Calculated properties

formula  case  theory  result
gaseous LuMe2  name: dimethyllutetium  ωB97X-D3(BJ)  Hirshfeld partial charge on lutetium 0.61 e; Hirshfeld charge per methyl ligand -0.31 e; Hirshfeld spin density on Lu 0.90; spin population (Hirshfeld) of each Me ligand 0.05
gaseous LuCl2⁻  singlet, anion of: lutetium dichloride  ωB97X-D3(BJ)  Hirshfeld partial charge on lutetium -0.11 e; partial charge per Cl atom (Hirshfeld) -0.44 e
gaseous LuOCl  name: chlorooxolutetium  ωB97X-D3(BJ)  Hirshfeld partial charge on lutetium 0.97 e; Hirshfeld partial charge on oxygen -0.63 e; Hirshfeld partial charge on chlorine -0.34 e
gaseous LuH2⁺  singlet, cation of: lutetium dihydride  ωB97X-D3(BJ)  Hirshfeld partial charge on lutetium 1.34 e; partial charge per H atom (Hirshfeld) -0.17 e